Simulation summary

## Mg2LaZn2 (space group I4/mmm)
PBEsol results
DOS within ~0.2 eV of EF: 0.864 states/eV per atom
elastic constant C11: 42.96 GPa
elastic constant C12: 70.53 GPa
elastic constant C13: 45.26 GPa
elastic constant C33: 76.59 GPa
elastic constant C44: 33.15 GPa

## ZrIn2 (space group Fddd)
LDA results
DOS within ~0.2 eV of EF: 1.033 states/eV per atom

## CaAgAl6 (space group P4/mmm)
r2SCAN-L results
DOS within ~0.2 eV of EF: 0.186 states/eV per atom

## CaAuSb (space group P63mc), -2.4% uniaxial strain along [1-100]
GAM results
remark: doubtful: this method may have relaxed the cell to another structure than the given one
DOS within ~0.2 eV of EF: 0.106 states/eV per atom
energy difference ΔE with respect to the unstrained lattice: 2.900 meV per atom
longitudinal stress in uniaxial tension (+) or compression (−): -1.465 GPa

## Hf3CN2 (space group Immm)
PBEsol results
DOS within ~0.2 eV of EF: 0.257 states/eV per atom
modulus of rigidity (Hill average): 187.3 GPa
Hill-averaged Young's modulus: 456.9 GPa
νH: 0.220
longitudinal wave speed cL in a polycrystal: 6.187 km/s
polycrystalline shear wave velocity: 3.708 km/s

## Ni4ZnAl3 (space group P4/mmm)
PBEsol results
DOS within ~0.2 eV of EF: 0.476 states/eV per atom
modulus of rigidity (Hill average): 69.35 GPa
Hill-averaged Young's modulus: 183.4 GPa
elastic constant C11: 210.0 GPa
elastic constant C12: 154.4 GPa
elastic constant C13: 153.3 GPa

## TiMoS3Se (space group Cm)
r2SCAN+rVV10 results
DOS within ~0.2 eV of EF: 0.544 states/eV per atom

## Ba2CaNbS6 (space group C2/m)
LDA results
DOS within ~0.2 eV of EF: 0.816 states/eV per atom

## TiMoN (space group P4/nmm)
WC results
DOS within ~0.2 eV of EF: 0.613 states/eV per atom

## Au3Cu (space group Pm-3m), -3% uniaxial strain along [111]
r²SCAN results
remark: doubtful
DOS within ~0.2 eV of EF: 0.287 states/eV per atom
average Fermi velocity: 9.447 10⁵ m/s
energy difference ΔE with respect to the unstrained lattice: 4.015 meV per atom

## CaZr2Ni2 (space group I4/mmm)
rev-vdW-DF2 results
DOS within ~0.2 eV of EF: 0.605 states/eV per atom

## In3Te4 (space group R-3m), -1% biaxial strain in the (0001) plane
rVV10 results
DOS within ~0.2 eV of EF: 0.266 states/eV per atom
energy difference ΔE with respect to the unstrained lattice: 1.206 meV per atom
mean in-plane normal stress in the tension-positive convention: -0.641 GPa

## V5Ge (space group Cmmm)
r2SCAN+D3(BJ)-ATM results
DOS within ~0.2 eV of EF: 0.810 states/eV per atom

## PdPt2Sb2 (space group R-3m), -1% uniaxial strain along [1-100]
r²SCAN results
DOS within ~0.2 eV of EF: 0.355 states/eV per atom
energy difference ΔE with respect to the unstrained lattice: 0.404 meV per atom
longitudinal stress in uniaxial tension (+) or compression (−): -0.669 GPa

## Hf3TiPb2 (space group Fmm2)
WC results
DOS within ~0.2 eV of EF: 0.465 states/eV per atom

## ZrNiSi4 (space group R-3m)
PBEsol results
DOS within ~0.2 eV of EF: 0.284 states/eV per atom
modulus of rigidity (Hill average): 75.55 GPa
Hill-averaged Young's modulus: 192.3 GPa
elastic constant C11: 222.4 GPa
elastic constant C12: 106.2 GPa
elastic constant C13: 80.59 GPa

## Y2CuIn (space group Fm-3m)
HSE06 results
DOS within ~0.2 eV of EF: 0.529 states/eV per atom
average Fermi velocity: 3.434 10⁵ m/s
modulus of rigidity (Hill average): 36.50 GPa
Hill-averaged Young's modulus: 92.24 GPa
elastic constant C11: 103.2 GPa
elastic constant C12: 46.03 GPa

## Li2CdIn (space group F-43m)
HSE12 results
DOS within ~0.2 eV of EF: 0.217 states/eV per atom
average Fermi velocity: 13.01 10⁵ m/s

## Mo3Co2Ni (space group P-6m2)
HSE06 results
DOS within ~0.2 eV of EF: 0.573 states/eV per atom
spin polarisation of the electronic states near the Fermi level: 16.99 %
maximum spin magnetic moment on a single atom: 1.940 Bohr magnetons

## ScPt2Cd (space group I-4m2), on the lattice of ScPt2In
HISS results
DOS within ~0.2 eV of EF: 0.296 states/eV per atom
average Fermi velocity: 6.978 10⁵ m/s

## Ca4AgAs (space group P2/m)
HSE06+D3(BJ) results
DOS within ~0.2 eV of EF: 0.329 states/eV per atom
modulus of rigidity (Hill average): 9.92 GPa
Hill-averaged Young's modulus: 26.30 GPa
νH: 0.326

## Ir3Pt (space group R-3m)
PBEsol results
DOS within ~0.2 eV of EF: 1.091 states/eV per atom
average Fermi velocity: 5.227 10⁵ m/s

## Ru2Ni2Co (space group Immm)
r²SCAN results
DOS within ~0.2 eV of EF: 1.174 states/eV per atom
spin polarisation of the electronic states near the Fermi level: 9.04 %
maximum spin magnetic moment on a single atom: 1.565 Bohr magnetons

## ZrPt2Se6 (space group P-3m1), at 8 GPa
HSE06+D3(BJ) results
DOS within ~0.2 eV of EF: 0.113 states/eV per atom